| Formula | Symmetry | Case | Functional | Remark | Result |
|---|---|---|---|---|---|
| GeHfO3 | Pm-3m | at 6 GPa | HSE06+BSE | - | index of refraction n at a wavelength of 589 nm accounting for electron-hole attraction 2.981 |
| Cd3MgS2Te2 | R3m | - | r2SCAN | - | Debye temperature from elastic constants 194.1 K |
| MgAuAg | I4mm | - | PBEsol | - | cell volume per atom 17 Å^3/atom |
| Zr6FeBi2 | P-62m | - | rev-vdW-DF2 | - | mean density of states in a window of roughly ±0.2 eV centred on EF 1.031 states/eV per atom |
| zircon-type YbAsO4 | - | -1.5% uniaxial strain along [001] | r2SCAN | 4f levels left out | mh* (harmonic average over directions) 2.709 m_0; energy difference ΔE with respect to the unstrained lattice 2.808 meV atom⁻¹; applied uniaxial stress (σ > 0 for tension) -4.585 GPa |
| LiIrS2 | P-3m1 | - | LDA | - | cell volume per atom 15 Å^3/atom |
| Zr2Al3 | Fdd2 | -3% biaxial strain in the (001) plane | r2SCAN | - | 589 nm reflectivity 50.53 %; index of refraction at 589 nm 3.522; imaginary part of the refractive index at 589 nm 2.834; index of refraction at 193 nm 1.747; imaginary part of the refractive index at 193 nm 2.692 |
| Ti2WAl2 | C2/m | - | r2SCAN | - | mean density of states in a window of roughly ±0.2 eV centred on EF 0.653 states/eV per atom |
| C2HCl5 | Pnma | +1.6% uniaxial strain along [001] | r2SCAN+D4 | - | cell volume per atom 21 Å^3/atom |
| MnRu4Pb3 | I4/mmm | - | HSE06 | - | cell volume per atom 17 Å^3/atom |
| NaSrLaBr6 | P3 | - | HSE03 | - | computed band gap Eg 4.9 eV |
| K2GeBr4 | I4/mmm | - | HSE06 | - | computed band gap Eg 1.7 eV |
| Na2Al2As3 | P21/c | -1.2% biaxial strain in the (010) plane | HSE06 | - | computed band gap Eg 1.9 eV |
| Ga4AlB3P8 | Pmm2 | - | r2SCAN0 | - | computed Eg^dir 2.013 eV |
| CaSiN2 | P4/nmm | - | AM05 | doubtful: it includes the strain energy of another functional's geometry | E_form -1.2 eV per atom |
| LaLuO3 | P3m1 | - | SevenNet-0 (machine-learned potential) | - | elastic stiffness coefficient c11 182.7 GPa; elastic stiffness coefficient c12 151.7 GPa; elastic stiffness coefficient c13 75.49 GPa; elastic stiffness coefficient c33 144.0 GPa; elastic stiffness coefficient c44 54.05 GPa |